Calculated properties

Within DSH, Pb5Se4Te (No. 139) is found to have a calculated width of the largest electronic gap close to EF of 0.559 eV and a calculated occupied-unoccupied gap of 0.559 eV.
Within PBE0, FeNaSe2O8 (No. 12) is found to have a M_tot per cell of 15 μB and a maximum site-projected spin moment of 4.191 μB.
The (010) surface plane of In4ScN5 (No. 8) (film 3.5 angstroms in thickness) was studied in PBEsol, where its calculated lowest direct band-gap energy E_dir equals 1.124 eV.
Within HSE06, the (100) surface plane of Bi2O2S (No. 58) (film 3.8 angstroms in thickness) is found to have a calculated lowest direct band-gap energy E_dir of 2.590 eV.
Al3Cr4 (No. 139) was studied in r2SCAN (remark: doubtful), where its average DOS within approximately ±0.4 eV of the Fermi level equals 0.344 states/eV per atom, its degree of spin polarisation around EF equals 35.89 % and its maximum site-projected spin moment equals 1.974 μB.
V2KBr6 (No. 162) was studied in r2SCAN, where its atomic volume equals 31.4 Å³ per atom.
A neutral vacant Ba site (Vac_Ba) (12-fold site) in CuBa2TeO6 (No. 12) (supercell of 40 atoms) was studied in N12 (remark: doubtful: the moment doesn't fit the electron count, so bands are partly filled on this k-mesh), where its M_tot per cell equals 2.2 μB and its maximum site-projected spin moment equals 0.668 μB.
WCdSe4 (No. 30) was studied in LDA, where its calculated band gap equals 0.00 eV.
GaNb4C2P (No. 187) was studied in v2-sregTM, where its average DOS within approximately ±0.2 eV of the Fermi level equals 0.372 states/eV per atom.
GaZn8Au6 (No. 148) was studied in PBEsol, where its E_f equals -0.18 eV/atom.
Within r2SCAN, a neutral vacant S site (Vac_S) (site 6 of 7) in Zn7MgS7Te (No. 1) (vs. pure elements, 32 atoms/cell) is found to have an energy of formation of 4.06 eV.
Within HSE06, the (010) surface plane of Sc6Se2S3 (No. 12) (film 5.5 angstroms in thickness) is found to have a vacuum work function of 3.33 eV.
A neutral Te-on-Se antisite in Al2TeSe4 (I4/m) (28-atom cell) was studied in DD-r2SCANH, where its calculated width of the largest electronic gap close to EF equals 2.215 eV and its calculated occupied-unoccupied gap equals 2.215 eV.
ZnPt2Ti3 (No. 51) was studied in HISS (remark: doubtful), where its maximum site-projected spin moment equals 0.760 μB.
Within LDA, the (10-10) surface of Cd6S2Se3Te (P31m) (12.9 Å film) is found to have a conduction band minimum below the vacuum level of 4.72 eV.
Cd4MgSeTe4 (No. 8) was studied in AK13, where its calculated width of the largest electronic gap close to EF equals 2.161 eV and its calculated occupied-unoccupied gap equals 2.161 eV.